DFT results

formula & symmetry & case & functional & remark & highest phonon wavenumber at q = 0 (without LO–TO splitting) [cm^-1] \\
\hline
La2Pd6In & P-3m1 & - & HSE & without LO-TO splitting & 228 \\
Al$_{3}$In$_{2}$As$_{4}$Sb & Imm2 & - & PET-OMat-S (machine-learned potential) & without LO-TO splitting & 348 \\
Al$_{2}$Hg$_{2}$Y & I4/mmm & - & HSE & without LO-TO splitting & 277 \\
NiCrY$_{2}$Ge$_{4}$ & Amm2 & - & GGA-PBEsol & not the ground state; without LO-TO splitting & 312 \\
HfFeNaTe$_{4}$ & Cm & - & SevenNet-0 (machine-learned potential) & without LO-TO splitting & 198 \\
BiSn$_{4}$Au$_{5}$ & P3m1 & - & PET-OMAD-S (machine-learned potential) & without LO-TO splitting & 148 \\
cubic PbCsCl$_{3}$ & Pm-3m & (001)-plane biaxial strain: -2% & MACE-MPA-0 (machine-learned potential) & without LO-TO splitting & 139 \\
Li$_{6}$Pd & R-3m & - & PET-OMat-S (machine-learned potential) & without LO-TO splitting & 385 \\
AuPtRh$_{2}$Mg$_{4}$ & R-3m & - & PET-OMAD-S (machine-learned potential) & without LO-TO splitting & 316 \\
InNbTiC & P-3m1 & - & MACE-MPA-0 (machine-learned potential) & without LO-TO splitting & 531 \\
ZnIr$_{2}$Fe & P4/mmm & - & GGA-PBEsol & not the ground state; without LO-TO splitting & 284 \\
BeNa$_{2}$GeP$_{2}$ & P3m1 & - & PET-OMAD-S (machine-learned potential) & without LO-TO splitting & 662 \\